Formula & System & Method & Remark & Result \\
\hline
Ru(cymene)(tmm) adsorbed on Ru(0001) precovered with 5.0 H per nm² & 1.59 nm² cell, cymene: p-cymene, tmm: trimethylenemethane & r2SCAN+rVV10//rev-vdW-DF2 & the same calculation in rev-vdW-DF2 missed its lab check on clean surfaces; the search may have missed a lower arrangement of the layer & adsorption energy E$_{ads}$ (negative = bound) -2.10 eV; change in adsorbate binding energy from the clean surface (positive = weakened, negative = strengthened) 0.18 eV \\
SiMe3Cl adsorbed on aminated monoclinic HfO2(001), with 3.8 bridging NH2 and 3.8 bridging OH per nm² & not dissociated, surface concentration 0.95E14 cm-2 & HSE06-D3//r2SCAN+rVV10 & not checked against measurements; the surface is metastable, as it has a lower form; at best metastable, as a reacted form is lower in r2SCAN+rVV10 & adsorption energy (negative if bound) -0.66 eV \\
H$_2$ on acac-precovered Rh(111) (1.3 acac/nm²) & 1.57 nm² cell, acac: acetylacetonate & optB88-vdW//rev-vdW-DF2 & the same calculation in rev-vdW-DF2 missed its lab check on clean surfaces; it may split as it lands & adsorption energy E$_{ads}$ (negative = bound) -0.38 eV \\
H$_2$O$_2$(ads) on surface-fluorinated α-phase Al$_2$O$_3$(0001) with 15.3 bridging F per 100 Å² & not dissociated, surface concentration 0.73E14 cm-2 & rev-vdW-DF2//r2SCAN+rVV10 & not checked against measurements & adsorption energy (negative if bound) -0.17 eV \\
chd adsorbed on Si-terminated C54-TiSi2(111) & chd: 1,3-cyclohexadiene & r2SCAN+rVV10//rev-vdW-DF2 & the same calculation in rev-vdW-DF2 missed its lab check & adsorption energy E$_{ads}$ (negative = bound) -0.91 eV; formation energy relative to CH$_4$(g) and H$_2$(g) 6.48 eV \\
N$_2$ adsorbed on the bare (0001) facet of Co & not dissociated, surface concentration 1.19E14 cm-2 & r2SCAN+rVV10 & this method missed its lab check & adsorption energy (negative if bound) -0.59 eV \\
H$_2$O$_2$ on free-standing monolayer MoS$_2$ with 1/16 of the top-layer S atoms removed & not dissociated, surface concentration 0.72E14 cm-2 & ωB97M-V//r2SCAN+rVV10 & not checked against measurements; at best metastable, as a reacted form is lower in r2SCAN+rVV10 & adsorption energy (negative if bound) -0.28 eV \\
Mo(CO)₆ adsorbed on TiN(111) with a full monolayer of O at the next N lattice sites and 1/3 ML H bonded to the O & molecularly adsorbed at 1.08 per nm² & r2SCAN+rVV10 & not checked against measurements; an idealized termination & adsorption energy (negative if bound) -0.52 eV \\
Co(acac)2 adsorbed on Si-terminated CoSi2(111) precovered with 4.0 Si per nm² & 1.49 nm² cell, acac: acetylacetonate & optB88-vdW//rev-vdW-DF2 & the same calculation in rev-vdW-DF2 missed its lab check on clean surfaces & adsorption energy E$_{ads}$ (negative = bound) -2.30 eV \\
(bis(trimethylsilyl)amido)diethylindium adsorbed on α-cristobalite SiO2(101) with 4.9 single silanols per nm² & not dissociated, surface concentration 0.61E14 cm-2 & ωB97M-V//r2SCAN+rVV10 & the same calculation in r2SCAN+rVV10 missed its lab check & adsorption energy (negative if bound) -1.22 eV \\
Si(nPr)Cl3 adsorbed on β-Si3N4(0001) with 6.0 NH2 and 6.0 NH per nm² & coverage 0.67 per nm², intact & RPBE-D3//r2SCAN+rVV10 & not checked against measurements & adsorption energy (negative if bound) -0.59 eV \\
EtSH adsorbed on fluorinated bixbyite Y2O3(111), with 3.1 bridging F per nm² & coverage 0.52 per nm², intact & RPBE-D3//r2SCAN+rVV10 & not checked against measurements; at best metastable, as a reacted form is lower in r2SCAN+rVV10 & adsorption energy (negative if bound) -0.83 eV \\
CO adsorbate on dimerized Si$_{0.5}$Ge$_{0.5}$(100), 2×1 reconstruction, every dimer atom carrying exactly one Cl & not dissociated, surface concentration 0.82E14 cm-2 & ωB97M-V//r2SCAN+rVV10 & not checked against measurements; one random arrangement of the alloy & adsorption energy (negative if bound) -0.11 eV \\
GeH$_4$ adsorbed at the bare (110) facet of NiAl & not dissociated, surface concentration 1.08E14 cm-2 & r2SCAN+rVV10 & this method missed its lab check; at best metastable, as a reacted form is lower in r2SCAN+rVV10 & adsorption energy (negative if bound) -0.21 eV \\
ZnCl2 adsorbed on Ir(111) & - & RPBE//rev-vdW-DF2 & the same calculation in rev-vdW-DF2 missed its lab check & adsorption energy E$_{ads}$ (negative = bound) -0.56 eV; formation energy referenced to solid Zn and gas-phase HCl and H$_2$ -1.62 eV \\
HNEtMe adsorbed on bare Mo(110) & not dissociated, surface concentration 0.89E14 cm-2 & rev-vdW-DF2 & the same calculation in r2SCAN+rVV10 missed its lab check & adsorption energy (negative if bound) -1.32 eV \\
atomic N on mono-Cl-terminated Si(111) & surface concentration 0.87E14 cm-2 & ωB97M-V//r2SCAN+rVV10 & not checked against measurements; a bond of the surface opens & adsorption energy (negative if bound) -3.90 eV; ΔE$_{ads}$ relative to ½ N$_2$(g) 1.11 eV \\
HNMe2 adsorbed on fluorinated rutile SnO2(110), with 4.7 terminal F and 4.7 bridging F per nm² & not dissociated, surface concentration 0.78E14 cm-2 & r2SCAN+rVV10 & not checked against measurements; the gap nearly closes, so it's sensitive to the cell and method; depends on the slab's thickness & adsorption energy (negative if bound) -1.04 eV \\
atomic H adsorbed on AlN(0001), with OH on three in four of the top Al atoms and H2O on the rest & coverage 1.00 per nm² & rev-vdW-DF2//r2SCAN+rVV10 & not checked against measurements; a self-trapped state could be lower; the gap nearly closes, so it's sensitive to the cell and method; the slab has an unscreened polarization field; the surface is metastable, as it has a lower form; a bond of the surface opens & adsorption energy (negative if bound) -0.91 eV; ΔE$_{ads}$ relative to ½ H$_2$(g) 1.52 eV \\
Si$_2$Cl$_6$ on the clean rutile TiO$_2$(110) surface & not dissociated, surface concentration 0.87E14 cm-2 & r2SCAN+rVV10 & not checked against measurements; depends on the slab's thickness; at best metastable, as a reacted form is lower in r2SCAN+rVV10 & adsorption energy (negative if bound) -0.80 eV \\
AlI$_3$ adsorbed on the Cu(111) surface & - & RPBE//rev-vdW-DF2 & the same calculation in rev-vdW-DF2 missed its lab check & adsorption energy E$_{ads}$ (negative = bound) -0.95 eV; formation energy referenced to solid Al and gas-phase HI and H$_2$ -3.63 eV \\
GaMe3 adsorbed on bare hexagonal La2O3(0001) & not dissociated, surface concentration 0.83E14 cm-2 & rev-vdW-DF2//r2SCAN+rVV10 & not checked against measurements & adsorption energy (negative if bound) -1.47 eV \\
CuCl adsorbed on the CH$_3$-precovered Al-terminated θ-CuAl$_2$(001) surface (4.1 CH$_3$/nm²) & slab cell with a surface area of 1.46 nm² & r2SCAN+rVV10//rev-vdW-DF2 & the same calculation in rev-vdW-DF2 missed its lab check on clean surfaces; the surface itself rearranges; an adsorbed state may be short-lived; it may split as it lands & adsorption energy E$_{ads}$ (negative = bound) -3.83 eV; change in adsorbate binding energy from the clean surface (positive = weakened, negative = strengthened) -0.19 eV \\
BuPO3H2 adsorbed on bare Cu2O(111) & coverage 0.81 per nm², intact & RPBE-D3//r2SCAN+rVV10 & not checked against measurements & adsorption energy (negative if bound) -2.40 eV \\